{"compound": "LiPuIr", "space_group": "No. 129", "method": "r²SCAN", "field gradient Vzz (Li) [×10²¹ V/m²]": -0.04}
{"compound": "VP4O12", "space_group": "No. 15", "method": "r²SCAN+U", "field gradient Vzz (V) [×10²¹ V/m²]": -7.20, "field gradient's asymmetry (V)": 0.08, "quadrupole coupling size (V) [MHz]": 9.05, "highest NQR line (V) [MHz]": 1.94}